We ran r2SCAN shifted to the HSE06 gap on K2BaRuO4 [I-4m2] and found that its long-wavelength index of refraction is 2.07, its optical permittivity ε_opt is 4.29, its n at 589 nm is 2.00, its birefringence in the long-wavelength limit is 0.331, its double refraction for 589 nm light is 0.417 and its direct-transition absorption onset at α = 1 × 10⁴ cm⁻¹ is 1.61 eV.
We ran HSE06 on Eu2AsI [R-3m] and found that its calculated smallest valence-to-conduction band separation at the same k-point is 0.98 eV.
We ran r2SCAN on Mn3Fe9Co [P1] and found that its maximum ρλ over the transport axes is 22.6 ×10⁻¹⁶ Ω m² and its spin polarisation of the current is 74 %.
We ran r2SCAN on RuAsO4 [I41md] and found that its maximum ρλ over the transport axes is 240 ×10⁻¹⁶ Ω m².
We ran r2SCAN+rVV10 on Pd3VTe4 [R3m] and found that its shortest V–Te bond length is 2.57 Å and its shortest Pd–Te bond length is 2.61 Å.
We ran r2SCAN on BaMnFeAs2 [I-4m2] and found that its electron occupation of the 5p subshell per barium atom is 6.0, its band center ε_5p − E_VBM of occupied Ba states is -13.98 eV, its electron occupation of the 3d subshell per manganese atom is 5.6, its band center ε_3d − E_VBM of occupied Mn states is -2.82 eV, its electron occupation of the 3d subshell per iron atom is 6.6 and its band center ε_3d − E_VBM of occupied Fe states is -2.97 eV.
We ran r2SCAN+rVV10 on C4H7AgN2O3 [C2221] and found that its V_zz at the Ag nucleus is -22.3 ×10²¹ V/m² and its η_Q(Ag) is 0.23.
When YMg2Ti3S8 [R-3m] is calculated with r2SCAN, the average QTAIM atomic volume of Y is 14.0 Å^3, the average QTAIM atomic volume of Mg is 6.6 Å^3, the average QTAIM atomic volume of Ti is 10.0 Å^3 and the average QTAIM atomic volume of S is 29.7 Å^3.
We ran r2SCAN on Sc6CoRh2 [Fmmm] and found that its ⟨q_Bader⟩(Sc) is 1.15 e, its ⟨q_Bader⟩(Co) is -1.94 e and its ⟨q_Bader⟩(Rh) is -2.48 e.
We ran r2SCAN on La12Ga6C [R-3] and found that its partial DOS of La 5d states at E_F per eV and La atom is 0.55, its partial DOS of La 4f states at E_F per eV and La atom is 0.078, its partial DOS of Ga 4s states at E_F per eV and Ga atom is 0.020, its partial DOS of Ga 4p states at E_F per eV and Ga atom is 0.44 and its partial DOS of C 2p states at E_F per eV and C atom is 0.067.
When K4LiNp3O12 [I4/mmm] is calculated with r2SCAN+U, the electron occupation of the 3p subshell per potassium atom is 6.0, the band center ε_3p − E_VBM of occupied K states is -11.74 eV, the electron occupation of the 6d subshell per neptunium atom is 1.7, the band center ε_6d − E_VBM of occupied Np states is -3.21 eV, the electron occupation of the 5f subshell per neptunium atom is 3.6 and the band center ε_5f − E_VBM of occupied Np states is -1.56 eV.
When NiCu [P4/nmm] is calculated with r2SCAN, the electronic density of states at the Fermi level N(E_F) is 0.68 per eV per atom.
When Zr4Ni3Al16 [P4/mmm] is calculated with r2SCAN, the ⟨q_Bader⟩(Zr) is 1.01 e, the ⟨q_Bader⟩(Ni) is -3.32 e and the ⟨q_Bader⟩(Al) is 0.37 e.
We ran r2SCAN shifted to the HSE06 gap on tetragonal WO3 [P4/ncc] and found that its calculated absorption edge offset above E_g is 0.36 eV, its direct-transition absorption onset at α = 10 × 10⁴ cm⁻¹ is 3.01 eV, its α_direct at λ = 589 nm is 0.00 per μm and its ideal PCE at 0.5 μm absorber thickness (direct transitions only) is 9.9 %.
When Fe5O8 [C2/m] is calculated with r2SCAN+U, the magnetisation μ_0M is 0.33 T.
When Sr2Pt4Zn3Ga [P-4m2] is calculated with r2SCAN, the shear elastic modulus is 26.7 GPa, the tensile modulus is 73.7 GPa, the ν is 0.38, the crystallographic density D_x is 10.4 g/cm3, the bulk modulus under hydrostatic loading is 99.8 GPa and the universal anisotropy is 0.62.
When V2MnAl [Immm] is calculated with r2SCAN, the ε_2^inter(3 eV) is 20 and the ε_2^inter(5 eV) is 8.4.
We ran r2SCAN on MgCu5In7 [Imm2] and found that its V_zz at the Mg nucleus is -0.82 ×10²¹ V/m², its η_Q(Mg) is 0.13, its size of the Mg NMR quadrupolar coupling C_Q is 3.97 MHz and its highest zero-field quadrupole resonance frequency of the Mg nuclei is 1.19 MHz.
When Ba3Fe2RhO9 [P-3m1] is calculated with r2SCAN+U shifted to the HSE06 gap, the n_o(589 nm) is 2.88 and the refractive index along the c axis at 589 nm is 3.20.
When Fe2Ir4GaAl [P4/mmm] is calculated with r2SCAN, the shortest Fe–Ir bond length is 2.60 Å, the shortest Ir–Al bond length is 2.60 Å and the shortest Ir–Ga bond length is 2.61 Å.
We ran r2SCAN on Y3NiRh [P21/m] and found that its maximum ρλ over the transport axes is 30.0 ×10⁻¹⁶ Ω m².
We ran r2SCAN+U+rVV10 on Mn3GeCl8 [R-3m] and found that its electron DOS mass m_de is 6.5 m_e, its effective density of states in the conduction band at room temperature is 4.2e+20 cm^-3, its spacing of the two lowest conduction bands in the spin channel of the CBM is 0.00 eV, its valence-band hole effective mass is 3.9 m_e, its valence band DOS mass is 8.9 m_e and its hole effective density of states (Nv) at room temperature is 6.7e+20 cm^-3.
When MnCr2TiSe6 [R3] is calculated with r2SCAN, the Pugh's ratio B/G is 2.09, the longitudinal wave velocity is 4.79 km/s, the shear sound velocity is 2.59 km/s, the Debye velocity is 2.89 km/s, the Debye temperature T_D is 313 K and the lower limit of lattice thermal conductivity is 0.73 W/m·K.
When IrPtGe4 [I41/amd] is calculated with r2SCAN, the calculated E_g (with SOC) is 0.00 eV.
When K2BaI4 [C2/m] is calculated with r2SCAN+rVV10, the calculated minimum vertical band gap in the presence of SOC is 3.83 eV.
When KPuF6 [P-31c] is calculated with r2SCAN+U, the ⟨q_Bader⟩(K) is 0.93 e, the ⟨q_Bader⟩(Pu) is 2.98 e and the ⟨q_Bader⟩(F) is -0.65 e.
When C8H9BO5 [P-1] is calculated with r2SCAN+rVV10, the average QTAIM atomic volume of C is 9.5 Å^3, the average QTAIM atomic volume of H is 5.0 Å^3, the average QTAIM atomic volume of B is 2.1 Å^3 and the average QTAIM atomic volume of O is 15.9 Å^3.
When Cu3Pd3S8 [R-3m] is calculated with r2SCAN, the partial DOS of Cu 3d states at E_F per eV and Cu atom is 0.33, the partial DOS of Pd 4d states at E_F per eV and Pd atom is 0.41 and the partial DOS of S 3p states at E_F per eV and S atom is 0.39.
When Mg4PdSn3 [P4/mmm] is calculated with r2SCAN, the ε_2^inter(0.5 eV) is 97, the ε_2^inter(0.75 eV) is 53, the ε_2^inter(1 eV) is 35, the ε_2^inter(1.25 eV) is 36, the ε_2^inter(1.5 eV) is 28 and the ε_2^inter(2 eV) is 10.
When Ca5Au2Sb5 [C2/m] is calculated with r2SCAN+rVV10, the real dielectric function ε_1(633 nm) is 9.8 and the imaginary part of the dielectric constant at a wavelength of 633 nm is 12.
When LaRhPdP2 [P4/nmm] is calculated with r2SCAN, the V_zz at the La nucleus is -1.21 ×10²¹ V/m², the η_Q(La) is 0.00, the size of the La NMR quadrupolar coupling C_Q is 6.02 MHz, the highest zero-field quadrupole resonance frequency of the La nuclei is 1.29 MHz, the V_zz at the Rh nucleus is -4.60 ×10²¹ V/m² and the η_Q(Rh) is 0.00.
We ran r2SCAN on Nd2Zn17 [R-3m] and found that its ε_2^inter(3 eV) is 22 and its ε_2^inter(5 eV) is 5.5.